Calculated properties

compound & space group & method & remark & result \\
\hline
MgTi2MnRh2Al2 & P-4m2 & DFT (r2SCAN) & - & net moment 0.00 μB per atom \\
tetragonal RbK4Np3O12 & I4/mmm, #139 & r2SCAN+U & - & net moment 0.00 μB per atom \\
monoclinic Tl2TcCl4F2 & C2/m, #12 & r2SCAN+rVV10 & - & net moment 0.00 μB per atom \\
orthorhombic ZrNiAs & Pnma, #62 & DFT (r2SCAN) & - & electrons per atom (filled shells, Zr 4d) 3.3; band centre from the Fermi level (filled shells, Zr 4d) -2.80 eV; electrons per atom (filled shells, Ni 3d) 8.9; band centre from the Fermi level (filled shells, Ni 3d) -2.30 eV; electrons per atom (filled shells, As 4s) 1.5; band centre from the Fermi level (filled shells, As 4s) -12.59 eV \\
tetragonal WCo2Ni & I4/mmm, #139 & DFT (r2SCAN) & With all its spins parallel, the crystal lies 18 meV per spin above this order in r2SCAN, which is far less than in the model. So its spins don't follow the model, and none of these values can be relied on & mean spins with what they induce (Co) 0.96 μB \\
Sc5PtAl4 & P4/mmm & DFT (r2SCAN) & - & colour CIELAB (L*) 81; colour CIELAB (a*) -1; colour CIELAB (b*) 5; colour CIELAB (C*) 5 \\
rhombohedral ScZrNi2Sn2 & R3m, #160 & DFT (r2SCAN) & - & absorption of a small sphere in water (400 to 700 nm) 8.6 μm²/μm³; absorption of a small sphere in water (700 to 1350 nm) 3.0 μm²/μm³ \\
trigonal PdAuSb2 & P-3m1, #164 & DFT (r2SCAN) & - & elastic constant (C11) 129 GPa; elastic constant (C12) 95.0 GPa; elastic constant (C13) 68.3 GPa; elastic constant (C33) 173 GPa; elastic constant (C44) 14.0 GPa; elastic constant (C14) 0.7 GPa \\
NiTiSnS3 & P21/m & DFT (r2SCAN) & - & quadrupole coupling size (Ti) 11.3 MHz; highest NQR line (Ti) 2.40 MHz; field gradient Vzz (Sn) -13.1 ×10²¹ V/m²; field gradient's asymmetry (Sn) 0.54 \\
tetragonal Nb14FePt & P4/mmm, #123 & DFT (r2SCAN) & - & energy of formation -0.10 eV per atom \\
monoclinic SrAu4In5 & C2/m, #12 & DFT (r2SCAN) & - & states at the Fermi level per eV per atom of its element (Sr 4d) 0.27; states at the Fermi level per eV per atom of its element (Au 5d) 0.053; states at the Fermi level per eV per atom of its element (In 5s) 0.053; states at the Fermi level per eV per atom of its element (In 5p) 0.35 \\
cubic SmRh3B & Pm-3m, #221 & DFT (r2SCAN) & - & mean Bader basin volume (Sm) 15.8 Å³; mean Bader basin volume (Rh) 17.3 Å³; mean Bader basin volume (B) 6.8 Å³ \\
tetragonal HfZrNb2Ge2 & I4mm, #107 & DFT (r2SCAN) & - & absorption of a small sphere in water (400 to 700 nm) 13 μm²/μm³; absorption of a small sphere in water (700 to 1350 nm) 4.8 μm²/μm³ \\
monoclinic Tl3Ca2OsO6 & C2/m, #12 & r2SCAN shifted to the HSE06 gap & - & refractive index at long wavelengths 2.84; electronic permittivity 8.06; refractive index at 589 nm 2.82; birefringence at long wavelengths 0.138; birefringence at 589 nm 0.359; onset of direct absorption at 1 per μm 1.23 eV \\
trigonal SrRhAtO6 & P312, #149 & DFT (r2SCAN) & - & electron density of states mass 2.4 m_e; effective density of conduction states at 300 K 9.1e+19 per cm³; distance to the next conduction band 2.22 eV; hole mass 3.3 m_e; hole density of states mass 7.0 m_e; effective density of valence states at 300 K 4.6e+20 per cm³ \\
triclinic C4H4Mn3O10P2 & P-1, #2 & r2SCAN+U+rVV10 shifted to the HSE06 gap & - & refractive index at long wavelengths 1.70; electronic permittivity 2.89; refractive index at 589 nm 1.72; birefringence at long wavelengths 0.075; birefringence at 589 nm 0.082; Abbe number 50 \\